Simulation summary

Within hybrid DFT (HSE06), tetragonal Ni2NbSi3 [P-4m2] is found to have a bulk modulus B of 178 GPa. Within DFT (PBEsol), zinc-blende gallium bismuthide is found to have a bulk modulus B of 42 GPa. monoclinic ordered HfS0.5Se1.5 [C2/m] was studied in PET-MAD-S 1.6+D3(BJ) (machine-learned potential), where its bulk modulus B equals 34 GPa. Ta3NbW2Mo2 [I4mm] was studied in DFT (PBEsol), where its bulk modulus B equals 252 GPa. Within PET-OMAD-S (machine-learned potential), hexagonal Be (beryllium) [P63/mmc] is found to have a bulk modulus B of 119 GPa. In the lab, it shows a bulk modulus of 110 GPa (hcp). Within DFT (PBEsol), orthorhombic W3NbCN3 [Amm2] is found to have a bulk modulus B of 389 GPa. Within MACE-MPA-0 (machine-learned potential), La2NiCu [Amm2] is found to have a bulk modulus B of 45 GPa. Within PET-OMat-S (machine-learned potential), cubic InPdPtY [F-43m] is found to have a bulk modulus B of 113 GPa.